Ga5AlN5As (P3), neutral Ga vacancy (site 3 of 3), 36-atom cell, from the pure elements
functional: r²SCAN+rVV10
remark: doubtful: it includes the strain energy of another functional's geometry
formation enthalpy: 7.0 eV

YRu2GeSi(100) slab (I4mm), film 6.2 angstroms in thickness
functional: DFT-HSE06
remark: doubtful: it includes the strain energy of another functional's geometry
surface energy σ: 2.3 J m⁻²

Hf2TaRu (P4/mmm)
functional: DFT-PBEsol
near-Fermi-level density of states (DOS, window half-width ≈ 0.4 eV): 0.879 states/eV per atom

Ag3SI (R3)
functional: r²SCAN+D3(BJ)-ATM
computed widest DOS gap near the Fermi level E_F: 0.980 eV
computed electronic gap between occupied and empty levels: 0.980 eV
observed: Ag3SI (β, Pm-3m): optical gap 1.11 eV (298 K, annealed, photoacoustic spectroscopy)

LaGaAl3(100) slab (I4mm), film 10.6 angstroms in thickness
functional: DFT-r2SCAN
surface energy σ: 1.0 J m⁻²

TiNbMo2 (F-43m), neutral Ti-on-Mo antisite defect (TiMo) (next to 4 Mo and 4 Ti), 32-atom cell, chemical potentials of the pure elements
functional: r²SCAN+SOC
formation enthalpy: 0.2 eV

ScNbC2 (P63/mmc), (11-20) surface, 8.0 Å film
functional: vdW-DF3-opt2
work function: 4.0 eV

GaAl2As3 (Cmc21)
functional: MACE-MPA-0 (machine-learned potential)
remark: without LO-TO splitting
highest optical phonon frequency at Γ: 329 cm⁻¹

K2Pd2CoS4(110) slab (Fmmm), film 10.5 angstroms in thickness
functional: DFT-r2SCAN
net magnetic moment μ: 0.2 μ_B/atom

Ta10Nb3 (P-1), (010) surface, 5.4 Å film
functional: r²SCAN+SOC
near-Fermi-level density of states (DOS, window half-width ≈ 0.2 eV): 1.489 states/eV per atom

Mn3Pd4Zn (I4/mmm), neutral missing Mn atom (VMn) (next to 4 Mn and 8 Pd), cell size N_atoms = 32
functional: r²SCAN+rVV10
near-Fermi-level density of states (DOS, window half-width ≈ 0.4 eV): 0.286 states/eV per atom
spin polarization ratio near the Fermi energy: -1.64 %
total spin moment m_s of the cell: 4.642 μB
highest spin magnetic moment among all atomic sites: 4.269 μB

BeZnMg6S8 (Amm2)
functional: DFT-r2SCAN
formation energy: -1.5 eV per atom

TiRhPtAu (I-4m2)
functional: DFT-HSE06
near-Fermi-level density of states (DOS, window half-width ≈ 0.2 eV): 0.354 states/eV per atom
mean Fermi velocity ⟨v_F⟩: 5.911 10⁵ m/s

Ti2InN (R3m), neutral H interstitial, 28-atom cell, from the pure elements
functional: SOGGA
remark: doubtful: it includes the strain energy of another functional's geometry
formation enthalpy: -0.3 eV

TiCu4Al (Cmmm)
functional: PET-MAD-S 1.6 (machine-learned potential)
formation energy: -0.2 eV per atom

W2TiMoTe8 (Pmm2), neutral Te self-interstitial (Te_i), 24-atom cell, chemical potentials of the pure elements
functional: DFT-HSE06
remark: doubtful: it includes the strain energy of another functional's geometry
formation enthalpy: 2.6 eV